Computed values

Compound  Case  Method  Energy of mixing from GeP and GeAs as such sheets [meV/atom]
Ge6As5P  nanosheet  DFT (PBE)  1.38